DFT results

Task: estimate the r2SCAN+rVV10 result for a Ga dangling bond (backed by two As and one O) near the interface of Al2O3 on cation-terminated In0.5Ga0.5As(001) (0.5 Å into the In0.5Ga0.5As from interface 2, the lower cation-terminated (001) face of In0.5Ga0.5As against Al2O3, total charge 0, reaction: Ga• + H2S → Ga-SH + H) (remark: one path at one site in one model; the released atom ends up bonded, not free; not checked against measurements).
Answer: initial-state energy relative to the isolated neutral dangling bond and gas-phase H2S -0.56 eV and relative energy of the transition state (zero: separated neutral dangling bond and H2S gas molecule) 0.34 eV

Q: What does HSE06 hybrid DFT give for an interfacial Ge dangling bond (Si₂Ge back-bonds) at SiO2 on unstrained Si0.5Ge0.5(001) (0.9 Å into the Si0.5Ge0.5 from interface 1, total charge 0, reaction: Ge• + H2S → Ge-SH + H) (remark: one path at one site in one model; the released atom ends up bonded, not free; not checked against measurements)?
A: The initial-state energy relative to the isolated neutral dangling bond and gas-phase H2S is 0.55 eV and the final-state energy, EFS, with the bare neutral dangling bond and H2S in the gas phase as the energy zero is 0.88 eV.